Relaxed structures from a DFT study of these cases:
- an O vacancy with added 2 F near the interface of amorphous ZrO2 on amorphous Al2O3
- an O vacancy near the interface of amorphous ZrO2 on amorphous Al2O3

They can include metastable forms and reference structures, such as a clean host or a free molecule. Learned potentials proposed many of the starting structures, and made any amorphous part.

A periodic cell (Al52F2O157Zr40, charge +4), relaxed in HSE06:
251
Lattice="11 0 0 0 11 0 0 0 23.5601" pbc="T T T"
O 0.7 4.469 0.087
Zr 0.029 6.499 0.169
Zr 1.111 9.417 0.326
Zr 4.592 2.205 0.445
O 2.307 0.088 0.54
O 9.594 3.048 0.477
O 3.861 5.318 0.51
O 7.009 7.19 0.51
Zr 8.084 1.789 0.782
O 9.937 8.119 1.049
Zr 7.993 8.819 1.023
Zr 4.438 9.96 1.036
O 4.334 7.678 1.446
O 8.504 10.913 1.409
O 7.432 4.929 1.512
O 1.406 7.581 1.455
O 0.811 1.824 1.625
O 6.261 9.723 1.737
Zr 5.394 5.696 1.906
O 4.339 0.99 2.005
O 4.991 3.604 2.098
Zr 10.979 3.673 2.058
O 10.219 5.689 2.075
O 0.628 9.859 2.305
O 6.966 1.623 2.64
Zr 2.022 0.506 2.728
O 3.234 9.764 2.679
O 1.687 4.17 2.858
Zr 10.691 8.056 2.981
O 8.505 8.919 3.113
Zr 8.421 5.289 3.221
Zr 2.946 7.798 3.189
Zr 7.454 10.748 3.275
O 3.943 6.045 3.376
O 6.755 6.598 3.412
O 9.517 3.462 3.49
Zr 5.157 2.3 3.635
O 1.237 6.96 3.935
O 3.265 1.552 4.094
O 7.123 4.009 4.272
O 9.413 6.888 4.346
O 8.955 0.597 4.369
Zr 2.667 4.745 4.385
O 0.979 0.619 4.479
O 6.16 9.643 4.46
O 4.482 3.875 4.791
Zr 7.55 7.899 4.845
O 10.978 8.916 4.909
Zr 8.421 2.486 5.048
O 3.459 8.33 5.105
O 6.428 1.673 5.31
Zr 10.416 10.732 5.544
O 1.762 3.269 5.55
Zr 2.323 1.331 5.943
Zr 0.087 7.081 5.944
O 8.61 9.38 5.858
Zr 4.768 9.485 5.947
Zr 6.048 4.596 5.997
O 1.854 5.759 6.048
O 7.522 6.135 6.039
O 10.366 5.079 6.155
O 4.196 0.398 6.271
O 10.106 1.915 6.292
O 4.718 6.143 6.572
O 6.364 8.344 6.575
O 7.867 3.568 6.717
O 1.343 10.799 6.827
Zr 0.83 4.05 7.161
O 5.049 3.243 7.295
O 1.37 8.098 7.335
Zr 5.812 1.339 7.449
Zr 2.965 6.793 7.42
Zr 8.777 5.31 7.506
O 7.85 0.84 7.639
O 9.994 10.44 7.611
O 9.961 7.109 7.658
Zr 7.931 9.686 7.722
O 1.698 2.297 7.889
O 4.067 8.504 7.942
O 5.902 10.309 8.019
O 6.576 5.237 8.236
Zr 5.891 7.145 8.187
Zr 9.653 1.597 8.261
O 10.174 3.722 8.402
Zr 0.765 9.778 8.446
O 1.624 5.514 8.495
O 7.731 7.767 8.601
O 3.992 0.853 8.832
O 4.139 5.986 9.126
Zr 5.263 4.016 9.165
O 6.173 2.201 9.399
O 0.134 0.741 9.533
O 8.743 5.56 9.529
Zr 4.343 9.985 9.46
O 3.34 3.501 9.7
O 8.662 9.772 9.737
Zr 2.259 1.584 9.751
O 2.263 10.33 9.802
Zr 9.434 7.468 9.905
F 5.716 8.312 9.993
O 9.089 2.218 10.128
O 0.251 8.555 10.091
Zr 2.47 5.157 10.227
Zr 9.7 4.164 10.642
O 0.987 3.874 10.657
O 5.652 10.664 10.899
O 2.725 7.386 11.106
O 5.54 3.924 11.215
O 10.522 6.129 11.184
Zr 5.676 1.713 11.347
O 3.406 8.585 11.326
Zr 7.444 9.779 11.31
O 3.711 1.513 11.423
Zr 10.149 1.039 11.5
O 8.386 7.9 11.559
O 1.288 1.497 11.736
Zr 1.308 9.058 11.795
O 8.03 0.611 11.955
O 3.112 6.336 12.014
O 8.265 4.422 12.096
F 6.406 6.467 12.231
O 10.288 2.893 12.28
Al 6.577 4.693 12.34
O 10.767 10.183 12.33
Al 0.994 3.297 12.362
Al 2.732 1.286 12.922
Al 10.77 6.285 12.918
O 1.017 7.562 13.143
O 6.324 2.155 13.166
O 0.828 4.896 13.249
Al 7.652 7.401 13.175
O 7.134 9.153 13.226
O 2.029 10.507 13.336
O 2.28 2.958 13.541
Al 7.989 1.452 13.639
O 9.112 6.336 13.699
O 9.765 0.884 13.794
O 4.169 0.661 13.876
Al 2.664 6.722 13.894
O 6.655 4.757 14.076
Al 0.219 10.795 14.108
Al 8.418 4.642 14.243
O 3.429 8.287 14.2
Al 3.478 10.06 14.448
O 8.611 2.915 14.499
O 4.349 5.985 14.495
O 7.034 0.465 14.792
Al 5.489 1.44 14.781
Al 1.525 4.133 14.879
O 6.768 7.385 14.896
Al 6.863 9.704 14.893
O 0.812 1.276 15.052
Al 10.188 2.219 15.095
Al 4.873 7.636 15.155
Al 5.368 4.769 15.267
O 1.96 5.872 15.322
O 5.144 9.537 15.38
O 10.749 9.72 15.405
O 5.115 3.04 15.498
O 10.79 3.934 15.461
O 8.204 9.194 15.907
O 8.401 5.296 16.005
O 2.888 10.737 15.957
Al 8.19 7.349 16.131
Al 2.126 1.342 16.242
O 2.307 3.194 16.199
O 9.977 7.132 16.379
O 9.588 1.271 16.475
Al 9.277 10.471 16.572
O 5.156 0.914 16.724
Al 10.204 5.245 16.651
Al 0.031 8.52 16.693
O 4.378 7.416 16.83
O 5.813 4.953 17.05
Al 2.172 6.274 17.061
Al 4.318 10.359 17.073
Al 5.423 2.574 17.217
O 1.603 7.966 17.356
O 7.175 2.888 17.509
Al 7.595 4.7 17.524
O 0.647 5.548 17.608
Al 8.46 1.719 17.729
O 7.355 7.186 17.705
O 7.97 0.041 17.811
O 10.319 9.747 17.826
O 2.459 1.531 17.94
Al 2.495 3.383 17.982
Al 5.631 7.722 18
O 9.504 4.373 18.098
O 3.14 5.207 18.094
O 5.582 9.5 18.116
O 3.04 10.092 18.405
O 4.356 3.169 18.538
Al 4.851 5.039 18.613
Al 2.137 8.7 18.885
Al 6.961 10.217 18.94
O 1.117 3.555 19.137
O 9.067 2.065 19.313
Al 0.096 5.062 19.273
O 7.565 5.126 19.278
O 5.306 6.646 19.343
Al 10.662 10.388 19.435
Al 2.639 0.509 19.458
Al 8.01 6.94 19.472
O 0.824 0.634 19.746
O 9.74 6.827 19.688
O 7.653 8.814 19.715
Al 8.757 3.83 19.771
O 0.659 8.994 19.843
O 3 7.917 20.191
O 6.646 0.426 20.261
O 1.085 6.209 20.271
Al 0.951 2.312 20.378
O 5.27 4.442 20.39
O 2.709 2.012 20.456
Al 3.926 3.228 20.58
Al 0.003 7.56 20.625
O 9.396 10.785 20.571
Al 8.216 1.279 20.706
O 10.207 4.204 20.729
O 3.686 10.638 20.792
Al 2.665 6.299 21.042
O 7.791 3.026 21.065
Al 5.73 6.056 21.105
O 7.272 6.944 21.206
Al 5.226 0.283 21.446
O 2.943 4.522 21.379
Al 7.205 8.677 21.414
Al 3.929 8.893 21.371
O 5.008 2.225 21.603
O 5.627 9.365 21.679
Al 6.327 3.432 21.84
O 4.351 6.93 21.894
O 0.403 2.367 22.084
O 0.105 8.052 22.348
Al 9.473 10.617 22.32
O 8.399 0.991 22.493
Al 10.313 3.824 22.514
O 6.356 5.041 22.526
O 8.358 9.271 22.605
O 2.015 6.36 22.779
O 9.396 5.483 22.931
Al 2.489 4.509 23.139
O 3.138 8.859 23.077
O 0.024 10.9 23.061
O 5.057 0.335 23.233
Al 1.237 1.468 23.447
Al 7.708 5.698 23.428
O 2.728 2.731 23.464
O 6.517 2.688 23.526
Al 3.52 7.046 23.524

A periodic cell (Al52F2O157Zr40, charge +2), relaxed in HSE06:
251
Lattice="11 0 0 0 11 0 0 0 23.5601" pbc="T T T"
O 0.706 4.493 0.139
Zr 10.997 6.507 0.235
Zr 1.107 9.463 0.313
O 2.298 0.134 0.495
Zr 4.614 2.25 0.457
O 9.587 3.053 0.544
O 3.874 5.346 0.49
O 6.907 7.119 0.54
Zr 8.08 1.769 0.781
O 9.787 8.075 1.029
Zr 7.87 8.807 0.986
Zr 4.381 10.004 1.026
O 8.448 10.879 1.332
O 1.294 7.641 1.468
O 4.283 7.721 1.454
O 0.843 1.912 1.633
O 7.423 4.915 1.603
O 6.183 9.735 1.747
Zr 5.397 5.739 1.935
O 4.283 1.024 1.992
O 4.984 3.618 2.051
O 10.172 5.685 2.095
Zr 10.96 3.746 2.182
O 0.528 9.959 2.222
O 6.914 1.601 2.565
O 3.128 9.795 2.621
Zr 1.99 0.574 2.745
Zr 10.614 8.182 2.922
O 1.621 4.275 3.021
O 8.431 8.951 3.067
Zr 2.966 7.86 3.252
Zr 7.379 10.739 3.306
Zr 8.328 5.326 3.388
O 3.925 6.081 3.386
O 6.677 6.674 3.364
Zr 5.149 2.322 3.619
O 9.492 3.559 3.632
O 1.206 7.054 3.945
O 3.269 1.52 4.127
O 6.959 3.933 4.22
O 8.933 0.653 4.255
O 9.442 6.977 4.308
O 0.92 0.735 4.434
O 6.103 9.646 4.489
Zr 2.688 4.849 4.553
O 4.411 3.84 4.745
O 10.971 9.04 4.805
Zr 7.496 7.95 4.86
Zr 8.309 2.477 5.035
O 3.486 8.411 5.093
O 6.382 1.556 5.228
Zr 10.35 10.811 5.518
O 1.713 3.348 5.613
O 7.576 5.997 5.682
O 8.583 9.476 5.74
Zr 0.155 7.156 5.754
Zr 2.291 1.382 5.95
Zr 5.877 4.736 5.982
O 1.737 5.852 6.106
O 10.016 1.913 6.25
Zr 4.799 9.456 6.151
O 4.118 0.417 6.413
O 10.284 5.428 6.46
O 4.255 5.924 6.475
O 6.466 8.313 6.616
O 7.795 3.523 6.7
O 1.256 10.843 6.733
O 4.95 3.292 7.226
Zr 0.769 4.14 7.229
Zr 5.792 1.412 7.417
O 1.073 8.037 7.353
Zr 8.504 5.317 7.528
O 7.789 0.757 7.574
Zr 2.942 6.858 7.63
Zr 7.864 9.536 7.636
O 9.924 10.432 7.588
O 1.68 2.33 7.896
O 8.932 7.522 7.916
O 6.46 5.347 7.951
O 3.756 8.716 7.955
O 5.85 10.325 7.981
Zr 9.531 1.584 8.21
O 10.078 3.698 8.387
Zr 0.734 9.828 8.382
O 1.621 5.44 8.541
Zr 5.183 4.287 9.031
O 4.164 1.063 9.107
O 6.256 2.458 9.193
O 4.084 6.079 9.437
O 0.014 0.742 9.474
Zr 4.348 10.044 9.5
O 8.634 5.51 9.55
O 8.435 9.458 9.667
O 2.205 10.449 9.694
Zr 2.201 1.771 9.793
O 3.302 3.639 9.771
Zr 9.394 7.435 9.9
O 0.047 8.695 10.005
O 8.955 2.174 10.073
O 5.748 8.499 10.244
O 2.273 7.382 10.374
Zr 2.189 5.253 10.471
O 0.902 3.628 10.593
Zr 9.61 4.023 10.568
Zr 5.421 1.843 10.895
O 5.77 10.909 10.889
O 10.65 6.011 11.028
O 5.633 4.076 11.074
Zr 4.295 7.365 11.069
Zr 7.288 9.624 11.248
Zr 10.168 0.834 11.403
O 3.58 9.212 11.417
O 3.561 1.681 11.468
O 8.135 7.574 11.455
Zr 1.494 9.017 11.494
O 1.224 1.35 11.726
O 8.21 0.456 11.93
O 10.168 2.742 12.203
O 8.253 4.428 12.211
Al 0.872 3.117 12.337
O 3.281 5.995 12.274
O 10.905 10.082 12.296
Al 6.587 4.039 12.488
Al 10.867 6.196 12.766
F 5.646 7.28 12.81
Al 2.684 1.168 12.916
O 6.393 2.269 12.868
O 1.045 7.518 12.979
O 0.891 4.796 13.095
Al 7.986 7.422 13.197
O 7.731 9.189 13.217
O 2.111 10.452 13.44
Al 8.213 1.415 13.481
O 2.056 2.72 13.586
O 9.313 6.274 13.663
Al 2.502 6.741 13.72
O 4.236 0.695 13.773
O 9.899 0.803 13.84
O 6.6 4.672 14.129
O 3.495 8.152 14.147
Al 0.322 10.66 14.068
Al 8.438 4.609 14.179
F 4.018 4.224 14.326
Al 5.63 1.54 14.361
O 8.702 2.867 14.449
Al 3.677 10.013 14.365
O 7.098 0.56 14.626
Al 5.245 7.698 14.595
Al 7.126 9.804 14.738
Al 1.716 4.04 14.787
O 7.1 7.303 14.772
O 5.418 9.466 14.763
Al 10.304 2.129 15.102
O 0.877 1.082 15.197
O 2.038 5.831 15.211
O 10.945 3.842 15.427
Al 5.358 4.439 15.408
O 10.798 9.62 15.398
O 4.711 6.195 15.456
O 5.394 2.602 15.749
O 8.494 5.162 15.972
O 8.234 9.218 15.974
O 3.293 10.807 15.964
Al 8.323 7.337 16.094
Al 2.246 1.298 16.228
O 2.418 3.127 16.205
O 10.065 7.066 16.347
O 4.809 7.264 16.438
O 9.674 1.246 16.511
Al 10.255 5.115 16.582
Al 9.372 10.446 16.618
Al 0.097 8.459 16.678
Al 2.123 6.161 16.966
O 5.88 4.713 17.16
O 1.685 7.878 17.334
Al 5.615 2.393 17.523
Al 4.179 10.496 17.451
Al 7.676 4.697 17.567
O 0.658 5.479 17.573
O 7.492 6.985 17.63
O 7.342 2.844 17.738
Al 8.636 1.687 17.822
O 5.434 9.297 17.841
O 10.417 9.684 17.837
O 8.067 0.032 17.854
O 5.402 0.693 17.918
Al 5.845 7.616 17.924
O 2.568 1.445 17.951
Al 2.561 3.32 17.977
O 3.2 5.204 17.973
O 9.567 4.342 18.126
O 2.838 10.049 18.497
O 4.337 3.152 18.634
Al 4.863 4.973 18.641
Al 6.675 10.392 18.706
Al 2.06 8.585 18.934
O 1.161 3.522 19.104
O 5.325 6.609 19.238
Al 0.124 5.009 19.25
O 7.632 5.114 19.338
O 9.274 1.992 19.41
Al 8.008 6.927 19.473
O 7.347 8.83 19.457
Al 10.65 10.338 19.47
Al 2.565 0.506 19.557
O 9.716 6.903 19.696
O 0.766 0.638 19.767
Al 8.786 3.774 19.791
O 0.645 8.955 19.909
O 1.078 6.21 20.236
O 3.011 7.882 20.201
O 6.664 0.342 20.313
Al 0.859 2.331 20.398
O 5.235 4.472 20.424
O 2.631 2.015 20.519
Al 3.878 3.221 20.613
O 9.355 10.638 20.589
Al 8.235 1.194 20.695
O 10.249 4.17 20.745
Al 10.969 7.532 20.686
O 3.68 10.645 20.782
O 7.722 2.935 20.94
Al 5.768 6.08 21.111
Al 2.649 6.294 21.07
O 7.242 7.061 21.129
Al 7.153 8.814 21.229
O 2.9 4.529 21.386
Al 3.913 8.893 21.375
Al 5.222 0.293 21.462
O 4.994 2.226 21.581
O 5.579 9.382 21.695
Al 6.334 3.425 21.8
O 4.364 6.923 21.885
O 0.39 2.383 22.129
O 0.062 8.036 22.382
Al 9.432 10.567 22.359
O 8.454 1.015 22.468
O 6.472 5.043 22.459
Al 10.321 3.828 22.592
O 8.245 9.27 22.558
O 2.01 6.389 22.793
O 9.383 5.459 22.945
O 0 10.881 23.032
O 3.123 8.871 23.055
O 5.065 0.365 23.239
Al 2.484 4.541 23.168
Al 1.268 1.537 23.473
O 6.54 2.7 23.476
O 2.749 2.772 23.46
Al 7.719 5.641 23.536
Al 3.54 7.064 23.52
